Calculated properties

Task: estimate the SCAN result for BiSb3 [R-3m, #166].
Answer: ΔE_f 0.02 eV per atom

Q: What does PET-OMAD-S+D3(BJ) (machine-learned potential) give for a 2D sheet of TiHf4SSe9 [Cm, #8] (1 ML)?
A: The ΔE_f is -1.13 eV per atom.

Q: What does MACE-MPA-0 (machine-learned potential) give for Ir3RhCo2Sr3Ge6 [F222, #22]?
A: The ΔE_f is -0.61 eV per atom.

Task: estimate the rMS-RPBEl result for BiAu2Ag2In2Sb [Amm2, #38] (remark: doubtful: it includes the strain energy of another functional's geometry).
Answer: ΔE_f -0.06 eV per atom

Q: What does optB86b-vdW give for La3P2S [P-3m1] (remark: doubtful: it includes the strain energy of another functional's geometry)?
A: The ΔE_f is -1.92 eV per atom.

Q: What does vdW-DF2 give for Ti6Pb2O [P-3m1] (remark: doubtful: it includes the strain energy of another functional's geometry)?
A: The ΔE_f is -0.55 eV per atom.

Q: What does PBEsol give for Al6Cu5Rh [Cmmm, #65]?
A: The ΔE_f is -0.37 eV per atom.

Q: What does SevenNet-l3i5 (machine-learned potential) give for Al4CuRh5 [P4/mmm, #123]?
A: The ΔE_f is -0.92 eV per atom.

Q: What does r2SCAN give for Ga5InBAs7 [R3m, #160]?
A: The ΔE_f is -0.28 eV per atom.

Q: What does LDA give for Mg3NiIn3Ge2 [P-62m] (remark: doubtful: it includes the strain energy of another functional's geometry)?
A: The ΔE_f is -0.15 eV per atom.

Task: estimate the HSE06 result for In5PAs4 [I4/mmm, #139] (remark: doubtful: it includes the strain energy of another functional's geometry).
Answer: ΔE_f -0.06 eV per atom

Q: What does TM give for Zr2HfS2Te3Se [Cm, #8] (remark: doubtful: it includes the strain energy of another functional's geometry)?
A: The ΔE_f is -1.23 eV per atom.